Calculated properties

Q: What does LAK on r2SCAN geometries give for an O atom (bonded to 2 In and 2 Ga; 3.53 Å from the defect) at an O vacancy (charge +2; the missing O was bonded to 1 In and 2 Ga; nearest metals Ga at 1.9 Å, In at 2.2 Å, Ga at 2.3 Å, Ga at 3.2 Å and Ga at 3.3 Å) in amorphous In-Ga oxide (In:Ga = 1:5) (remark: such values missed their lab check; a learned potential made the glass)?
A: The ¹⁷O quadrupole coupling constant (C_Q) is 3.13 MHz.

Q: What does HSE give for C on N's site next to Y on Al's site in wurtzite AlN [P63mc] (charge 0, spin 1/2, about C3v symmetry, nucleus: Al with 4 N at 1.89 to 1.95 Å, 7.15 Å from the atom with the most spin)?
A: The aluminum-27 nuclear quadrupole coupling eQV_zz/h is 3.77 MHz, the η<sub>EFG</sub> is 0.00, the site spin magnetisation (Voronoi-cell integration) is 0.001 electrons and the p-orbital spin population in the atom's PAW sphere is 0.001 electrons.

Q: What does r²SCAN give for an extra Ge atom in amorphous Ir45Ta55 (relaxed from the largest voids, mean over sites) (remark: a learned potential made the glass)?
A: The Bader partial charge of germanium at rest, not at the saddle point is -0.32 e, the QTAIM atomic volume of Ge at the equilibrium position is 15.0 Å3, the Ge magnetic moment at the energy minimum is 0 Bohr magnetons and the nearest-neighbour distance from Ge at its equilibrium position is 2.45 Å.

Task: estimate the r2SCAN-D4/SMD//B3LYP-D4 result for the reaction H<sub>2</sub>O + Ga(OH)<sub>2</sub>(NHGaCl<sub>2</sub>(H<sub>2</sub>O))(H<sub>2</sub>O) → Ga(OH)<sub>2</sub>(NH<sub>2</sub>)(H<sub>2</sub>O) + GaCl<sub>2</sub>(OH)(H<sub>2</sub>O) in water (undissociated species, c = 1 mol/L, pure H2O as implicit solvent only) (remark: checked against only a few measurements).
Answer: reaction Gibbs energy Δ<sub>r</sub>G at 25 °C -0.3 kJ mol⁻¹

Task: estimate the PBEsol on r2SCAN geometries result for Ge migration by the interstitial mechanism in HfC [Fm-3m] (remark: not checked against measurements).
Answer: E<sub>m</sub> (3D) 3.26 eV, transition-state solution energy of Ge, highest saddle, vs. elemental bulk Ge 9.61 eV, energy of the true interstitial relative to the lowest-energy configuration, in which it occupies a host site 1.38 eV and diffusion barrier between interstitial sites, excluding paths that rest on a host atom's site 1.88 eV

Q: What does PBE0-D3(BJ) on r2SCAN+rVV10 geometries give for one Ar atom in amorphous CaMgSi<sub>2</sub>O<sub>6</sub> network (at one cell's bottleneck, in a ring of 2 Ca, 3 Si and 5 O atoms, centred 1.09 Å from the nearest atom of the undisturbed glass, closest contact Ar to O 2.67 Å) (remark: not checked against measurements; a learned potential made the glass; bonds of the glass change; a lower path may be missing)?
A: The E<sub>a</sub> for permeation (highest transition state on the easiest route through the glass vs. the free gas) is 3.57 eV and the percolation barrier for diffusion through the glass, measured from the deepest site is 2.73 eV.

Task: estimate the HISS result for V_O near the GeO<sub>2</sub>/Ge(001) interface (interface 1, depth 2.7 Å into a-GeO<sub>2</sub>, 2 germanium neighbors) (remark: one site in one model; shallow levels aren't counted; includes a wider rearrangement of the stack; its rebonding leaves an atom further out short of a bond).
Answer: preferred charge state for a Fermi level at the Ge valence-band edge 0.00 e and equilibrium charge state at E<sub>F</sub> = E<sub>C</sub> in Ge -2 e

Task: estimate the ωB97M-V/SMD//B3LYP-D4 result for the third intermediate in the aqueous cleavage of the Ge-O bond of Ge(OH)3-OSiH3 (a cluster model of SiGe's oxide) by oxalic acid (3 further explicit waters, etchant at 1 mol/L, associative path; at this point: adduct).
Answer: WBI(Ge–O_leaving) 0.65, charge of the central Ge in Knizia's intrinsic atomic orbital scheme 1.71 e and partial charge on the leaving oxygen from intrinsic atomic orbital analysis -0.99 e

Task: estimate the vdW-DF2 result for HfCp(NMe2)3 adsorbed on bare TiN(111), ending in Ti (coverage 0.68 per nm², intact) (remark: the same calculation in r2SCAN+rVV10 missed its lab check; partly dissociated, with a bond stretched by over 18%; may include a change of the slab's magnetic state; at best metastable, as a reacted form is lower in r2SCAN+rVV10).
Answer: adsorption energy, negative when adsorption is favourable -2.97 eV

Q: What does DD-PBE0 on r2SCAN geometries give for interstitial Co in amorphous Si<sub>4</sub>O<sub>5</sub>N<sub>2</sub> (total charge 0, sample mean over the set of cells) (remark: not checked against measurements; a learned potential made the glass; charge or spin leaves the guest in some cells; an electronic state is unsure; a lower path may be missing)?
A: The ΔE‡ for 10 Å migration from the lowest-energy site is 2.13 eV.

Task: estimate the binary-encounter-Bethe (BEB) theory on Hartree-Fock orbitals with an ωB97M-V threshold result for gaseous BCl(NH3) (name: amminechloroboron) (remark: this method missed its lab check).
Answer: σ<sub>max</sub> (total electron-impact ionization) 8.93 Å²

Q: What does r2SCAN+rVV10//rev-vdW-DF2 give for the reaction Ni(CH3)Cl* → NiCl* + CH3* on Al-terminated Ni2Al3(10-11) (remark: this method puts whole depositions too far uphill)?
A: The energy change of the surface reaction, each species adsorbed on its own is -0.28 eV.

Q: What does HISS give for Tc<sub>Al</sub> in alpha-alumina [R-3c, No. 167] (net spin moment: 2 μB for charge 0, 1 μB for charge -1)?
A: The generalised configuration coordinate offset ΔQ between the 0 and -1 charge states is 1.02 amu^½ Å and the ΔR<sub>max</sub> between charge states 0 and -1 is 0.09 Å.

Task: estimate the HSE result for Si on As's site next to a vacancy of As in zinc-blende GaAs [F-43m] (in its lowest form at each charge).
Answer: P<sub>min</sub> (q = 0), lowest principal value of the elastic dipole tensor P<sub>ij</sub> (P > 0 for expansion) -10.8 eV, middle principal value of the elastic dipole tensor P<sub>ij</sub> at q = 0 (positive = expands the crystal) -1.6 eV and largest principal value of the elastic dipole tensor in charge state 0 (positive for lattice expansion) 0.3 eV

Q: What does HSE06 on r2SCAN geometries give for a Ga atom (bonded to 4 O; 3.47 Å from the defect) at an O vacancy (charge 0; the missing O was bonded to 3 Ga; nearest metals Ga at 1.2 Å, Ga at 1.7 Å, Ga at 2.6 Å, Ga at 3.1 Å and Ga at 3.1 Å) in amorphous Ga-Zn oxide (Ga:Zn = 5:1) (remark: such values missed their lab check; a learned potential made the glass; includes a lasting rearrangement of the glass)?
A: The gallium-71 quadrupolar coupling C_Q is -16.6 MHz.

Task: estimate the DD-RSH-CAM result for Ca<sub>Mo</sub> in 2H-molybdenum diselenide (remark: a further charge may be stable).
Answer: maximum stable charge state, q<sub>max</sub> 0.00 e

Task: estimate the LAK on r2SCAN geometries result for an O atom (bonded to 1 In and 3 Zn; 3.47 Å from the defect) at interstitial H (charge -1; as H on metal; nearest metals Zn at 1.6 Å, In at 2.2 Å, Zn at 2.4 Å, Zn at 3.1 Å and In at 3.3 Å) in amorphous In-Zn-O with In:Zn = 1:2 (remark: such values missed their lab check; a learned potential made the glass; usually not the lowest form at this charge).
Answer: ¹⁷O quadrupole coupling constant (C_Q) 2.22 MHz

Task: estimate the PW6B95-D3(BJ)//ωB97X-D3(BJ) result for the entrance-channel complex of the gas-phase HfCl<sub>3</sub>F + HF → HfCl<sub>2</sub>F<sub>2</sub> + HCl protolysis (total electron spin 0) (remark: not checked against measurements).
Answer: H − H(separated reactants) at 298 K -28.8 kJ mol⁻¹

Task: estimate the r2SCAN-D4/SMD//B3LYP-D4 result for Si–Ge bond oxidation by peracetic acid in water (Si(OH)<sub>3</sub>–Ge(SiH<sub>3</sub>)<sub>3</sub> cluster model of SiGe) (3 extra explicit H2O, [etchant] = 1 M, multistep oxidation pathway) (remark: this method missed its lab check; the change with temperature is unreliable; ωB97M-V's barriers for Ge and SiGe are far above those from measured etch rates).
Answer: log10 of the reaction rate per bond in 1/s from the Eyring equation at 80 °C with 1 M etchant 2.4

Task: estimate the r²SCAN result for an In atom (bonded to 6 O; 3.79 Å from the defect) at interstitial H (charge -1; as H on metal; nearest metals Zn at 1.7 Å, In at 1.8 Å, In at 2.8 Å, In at 2.8 Å and Ga at 3.4 Å) in amorphous oxide with a metal composition of In:Ga:Zn = 3:1:2 (remark: not checked against measurements; a learned potential made the glass; usually not the lowest form at this charge; without the cell's charged background, about 0.2 eV higher per unit of positive charge; with the core hole its sign may differ).
Answer: initial-state In 1s core-level binding energy shift relative to the In average in the defect-free film -0.30 eV and In 1s binding energy shift without final-state effects, relative to the same atom in the absence of the defect 0.06 eV

Q: What does DD-r2SCAN give for Cu<sub>Y</sub> in cubic yttrium oxide (Y sublattice position coordinated by 6 O atoms, mean separation 2.28 Å, total spin magnetization 1 μB (charge state +1), 2 μB (charge state 0), metastable state of the 0 defect) (remark: such values missed their lab check)?
A: The spectral width of the emission at T = 0 K (e⁻ capture, initial q = +1) is 0.63 eV.

Task: estimate the r2SCAN+rVV10 result for a 5-atom Pd nanocluster on W(110) with O occupying threefold hollows in a (2×1) superstructure at 50% of a monolayer (remark: this method missed its lab check; reactions weren't searched for, so a lower one may exist).
Answer: ΔE (surface-bond-breaking vs lowest-energy intact configuration) -2.81 eV

Q: What does harmonic transition-state theory on rev-vdW-DF2 give for SiH<sub>3</sub>N(CH<sub>3</sub>)<sub>2</sub>* dissociation to SiH<sub>2</sub>N(CH<sub>3</sub>)<sub>2</sub>* + H* over Cl-precovered (10.3 nm⁻²), Si-terminated C54-TiSi<sub>2</sub>(111) (1.36 nm² surface supercell) (remark: this method missed its lab check on clean surfaces' barriers; the surface itself rearranges; the layer rearranges into a lower form than its reference; it may split as it lands; the layer has a lower arrangement that the search missed; counts from the reactant's rearranged layer; the top may be too high, as its layer is in a higher form than the reactant's; may include a further rebuilding of the surface; may be too fast, as any rise to the separated fragments isn't counted)?
A: The log10 of the forward rate constant in s⁻¹ at 200 °C is -2.4, the log10 of the forward rate constant in s⁻¹ at 300 °C is 0.3 and the log10 of the forward rate constant in s⁻¹ at 400 °C is 2.1.

Q: What does B3LYP-D4/C-PCM give for the first intermediate in the aqueous cleavage of the Si-Si bond of SiH2(NH2)-SiH3 (a cluster model of silicon-rich nitride) by water (3 further explicit waters, in pure water, associative path; at this point: adduct)?
A: The Si–Si distance to the leaving group is 2.348 Å, the length of the new Si-O bond is 1.768 Å and the angle between the newly formed bond and the leaving-group bond is 97 °.